Computed values

Crystal	Symmetry	Case	Functional	Remark	Result
CoBO3	R-3c, no. 167	Be at the B position	r²SCAN with HSE06 band edges	further charges may be stable	no. of unpaired electrons for defect charge +1 2; no. of unpaired electrons for defect charge 0 1; no. of unpaired electrons for defect charge -1 0.00
Ge7Si25	P1, no. 1	(001) face, Ge2Si2-terminated, with GeSi3, Ge2Si2 and 4 Si beneath, from the bulk band edges	DFT-HSE06	-	conduction band minimum below the vacuum level 4.00 eV
Ti2NiIr	Fm-3m, no. 225	(110) face, Ti2NiIr-terminated, with Ti2NiIr beneath	DFT-r2SCAN	-	work function 4.12 eV
orthorhombic disilicon dinitride oxide	-	Cu interstitial migration, charge state 0, unpaired electrons: 1	RPA+ on r²SCAN's orbitals	The program warned of lost_moment; this method missed its lab check	migration barrier along [0 0 1] 0.26 eV
CuHg2InS4	Pmn21, no. 31	H interstitial defect, Δμ at the growth limit of lowest defect ΔHf	r²SCAN with HSE06 band edges	-	formation energy (charge +1, Fermi level at VBM) 0.48 eV; formation energy (charge 0, Fermi level at VBM) 1.19 eV
zincblende zinc sulphide	F-43m, no. 216	Al at the Zn position paired with Al at the Zn position	DFT-HSE06	-	(0/+2) thermodynamic transition level above the valence band edge 3.02 eV; (0/+2) thermodynamic transition level below the conduction band edge 0.36 eV
BaSrAg3	Cmcm, no. 63	(021) face, terminated by Ag (out of BaAg), with Ba (out of BaAg) and Ag beneath	DFT-r2SCAN	-	work function 3.14 eV
MgO	Fm-3m	B on Mg's site next to B on Mg's site	DFT-HSE06	some electrons of B_Mg(-2) may be the host's own	Eb (> 0 is attractive) for Fermi energy at the conduction band edge 4.21 eV
Cu2Si	Immm, no. 71	(001) face, terminated by half a plane of Si, with Cu beneath	DFT-r2SCAN	-	tensile surface stress τ averaged over in-plane directions 4.0 N/m
NaTcCl4	P-1, no. 2	-	r²SCAN+rVV10	-	atomic volume 23.4 Å^3/atom
CsErCdTe3	Cmcm, no. 63	antisite Cd on the Cs sublattice, Δμ at the growth limit of lowest defect ΔHf	r²SCAN+rVV10 with HSE06 band edges	-	formation energy ΔEf with the Fermi level at the center of the bandgap 1.25 eV
NiMo0.125W0.875O4	P2/c, no. 13	random solid solution	r²SCAN+U	-	mean abs. μ_spin in Ni spheres 1.70 μB
LuYO2(O2)	Cm	(100) surface, ending in O over O and Lu and, on the other side, ending in O over O and Y	DFT-r2SCAN	-	mean surface energy γ 1.70 J/m²; mean tensile surface stress τ (in-plane average) 0.9 N/m
stannite CZGSe	-	Cu vacancy	r²SCAN with HSE06 band edges	-	(−1/0) thermodynamic transition level above the valence band edge 0.04 eV; (−1/0) thermodynamic transition level below the conduction band edge 0.76 eV
ZnSiP0.219As1.781	I-42d, no. 122	random solid solution	DFT-r2SCAN	-	atomic volume 21.2 Å^3/atom
AgZn2GaO4	I-42m, no. 121	Mg at the Ga position	r²SCAN with HSE06 band edges	further charges may be stable	no. of unpaired electrons for defect charge 0 1; no. of unpaired electrons for defect charge -1 0.00
HfNbO4	I41md, no. 109	(310) face, terminated by 2 O, with HfNb beneath, from the bulk band edges	DFT-r2SCAN	-	conduction band minimum below the vacuum level 3.92 eV
ZnSn0.875Si0.125P2	I-42d	random alloy	DFT-r2SCAN	-	average tin–phosphorus nearest-neighbour (NN) separation 2.52 Å; average silicon–phosphorus nearest-neighbour (NN) separation 2.29 Å
InAl3P4	P-43m, no. 215	Si at the Al position	DFT-HSE06	-	(0/+1) thermodynamic transition level above the valence band edge 2.33 eV; (0/+1) thermodynamic transition level below the conduction band edge 0.08 eV
CaReO4Cl·2H2O	Cmcm, no. 63	(130) face, terminated by O (out of ReO4), with ClH2, ReO3 (out of ReO4) and Ca beneath, from the bulk band edges	DFT-HSE06	-	IP 8.63 eV
zincite (zinc(II) oxide)	-	Zr at the Zn position, Δμ at the growth limit of lowest defect ΔHf	r²SCAN with HSE06 band edges	further charges may be stable	formation energy ΔEf with the Fermi level at the center of the bandgap -0.71 eV
Ba8CuIn2	C2/m, no. 12	(100) face, Ba-terminated, with Ba and In beneath	DFT-r2SCAN	-	work function 2.24 eV
M-yttrium tantalate	-	Ta vacancy, Δμ at the growth limit of lowest defect ΔHf	r²SCAN with HSE06 band edges	further charges may be stable	formation energy (charge -3, Fermi level at VBM) 12.88 eV; formation energy (charge -5, Fermi level at VBM) 17.85 eV
Lu2Ru1.75Sn0.25O7	Fd-3m	random alloy	DFT-r2SCAN	-	atomic volume 11.7 Å^3/atom